Simulation summary

InAu6Mg5 [No. 71] by r2SCAN -> ΔE_f -0.6 eV/atom
CsCdC2O6 [No. 15] by r2SCAN -> ΔE_f -1.5 eV/atom
FeMnV2 [No. 225] by r2SCAN -> ΔE_f -0.2 eV/atom
PuBa3Se7 [No. 44] by r2SCAN+rVV10 -> ΔE_f -1.8 eV/atom
Rh5FrS8 [No. 12] by r2SCAN -> ΔE_f -0.7 eV/atom
Co2CuF9 [No. 5] by r2SCAN+U -> ΔE_f -1.9 eV/atom
Zn7La6 [No. 166] by r2SCAN -> ΔE_f -0.2 eV/atom
RhSrSb [No. 14] by r2SCAN+rVV10 -> ΔE_f -0.9 eV/atom
Co6Sc3P5 [No. 59] by r2SCAN -> ΔE_f -0.9 eV/atom
AgUO6As [No. 2] by r2SCAN -> ΔE_f -2.0 eV/atom
BaLaAgSe3 [Cmcm] by r2SCAN+rVV10 -> ΔE_f -1.9 eV/atom
AgPt4Sr [No. 216] by r2SCAN -> ΔE_f -0.5 eV/atom